Calculated properties

When orthorhombic SrPd2Ga5 (Immm) is calculated with r²SCAN, the ε1 at 633 nm is -13 and the imaginary part of the relative permittivity at 633 nm is 24.
Experimentally, NaCoF3 (Pnma) has a Néel temperature of 74 K (neutron diffraction) and a Curie-Weiss temperature of -207 K. When NaCoF3 (Pnma) is calculated with r2SCAN+U, the critical temperature for antiferromagnetic order is 77 K, the magnetic transition temperature from mean-field theory (MFT) is 109 K, the Weiss temperature θW is -113 K, the total magnon bandwidth W_mag is 19 meV, the maximum spin wave speed c_max is 7.3 km s⁻¹ and the spin-wave velocity along the slowest direction is 5.8 km s⁻¹.
We ran r2SCAN+U shifted to the HSE06 gap on monoclinic K2UI2Br4 (C2/m) and found that its refractive index in the long-wavelength limit is 1.81, its ε_inf is 3.27, its refractive index at a wavelength of 589 nm is 1.86, its Δn(λ → ∞) is 0.049, its optical birefringence at 589 nm is 0.064 and its Abbe number is 18.
When triclinic AuTeBr8 (P-1) is calculated with r2SCAN + spin-orbit coupling, the spin-orbit-induced spin splitting in the valence band is 0.00 meV, the spin-splitting coefficient αVB is 0.00 eV Å, the conduction-band spin splitting Δc is 0.00 meV and the spin-splitting strength α in the conduction band is 0.00 eV Å.
When orthorhombic Eu2GeB2O8 (Pbcn) is calculated with r²SCAN, the germanium 4p occupation number per atom is 1.0, the centroid of the occupied Ge 4p PDOS (E_VBM = 0) is -4.50 eV, the boron 2p occupation number per atom is 1.0, the centroid of the occupied B 2p PDOS (E_VBM = 0) is -5.57 eV, the oxygen 2p occupation number per atom is 4.9 and the centroid of the occupied O 2p PDOS (E_VBM = 0) is -2.97 eV.
We ran r²SCAN on monoclinic La2Al2Ge2C (C2/m) and found that its color coordinate L* is 75, its color coordinate a* is -3, its CIELAB yellow-blue coordinate b* is -1 and its chroma in the CIE L*a*b* colour space is 3.
When monoclinic Cu3Au8Ga2 (P2/m) is calculated with r²SCAN, the volume-normalized absorption cross section of a small nanosphere in water (400–700 nm) is 23 μm²/μm³ and the volume-normalized absorption cross section of a small nanosphere in water (700–1350 nm) is 1.7 μm²/μm³.
When hexagonal SnTe2 (P63mc) is calculated with r2SCAN+rVV10, the tin 5s occupation number per atom is 1.5, the tin 5s band centre (filled states only, Fermi level at zero) is -7.55 eV, the tin 5p occupation number per atom is 2.3, the tellurium 5s occupation number per atom is 1.8, the tellurium 5s band centre (filled states only, Fermi level at zero) is -10.85 eV and the tellurium 5p occupation number per atom is 4.2.
We ran r2SCAN shifted to the HSE06 gap on tetragonal Li2EuHfF8 (I-4) and found that its refractive index in the long-wavelength limit is 1.53, its ε_inf is 2.34, its refractive index at a wavelength of 589 nm is 1.55, its Δn(λ → ∞) is 0.019, its optical birefringence at 589 nm is 0.028 and its Abbe number is 22.
We ran r²SCAN on Pt9AgZn2 (P4/mmm) and found that its interband part of Im ε(ω) at a photon energy of 0.5 eV is 108, its interband part of Im ε(ω) at a photon energy of 0.75 eV is 69, its interband part of Im ε(ω) at a photon energy of 1 eV is 64, its interband part of Im ε(ω) at a photon energy of 1.25 eV is 36, its interband part of Im ε(ω) at a photon energy of 1.5 eV is 31 and its interband part of Im ε(ω) at a photon energy of 2 eV is 21.
When monoclinic Pu2Br2F3 (C2/m) is calculated with HSE06, the calculated direct band gap is 1.54 eV.
When Na2UPu2S6 (C2/m) is calculated with HSE06, the calculated energy gap is 2.24 eV.
When trigonal PdAg6Zn10 (P-31m) is calculated with r²SCAN, the average Bader charge of Pd is -0.55 e, the average Bader charge of Ag is -0.36 e and the average Bader charge of Zn is 0.27 e.
When Ba2Cu (I4/mmm) is calculated with r2SCAN+rVV10, the formation energy from the elements is 0.04 eV/atom.
When FeTaO4 (P2/c) is calculated with r2SCAN+U, the Vzz(Fe) is 1.60 ×10²¹ V/m², the ηQ(Fe) is 0.19, the Vzz(Ta) is 16.8 ×10²¹ V/m², the ηQ(Ta) is 0.33, the magnitude of the Ta quadrupole coupling constant is 1290 MHz and the highest NQR transition frequency for Ta is 273 MHz.
When trigonal LiAgMoCl6 (P-31c) is calculated with r2SCAN+U shifted to the HSE06 gap, the ordinary index no at 589 nm (E ⊥ c) is 2.23 and the RI at 589 nm (along c) is 2.31.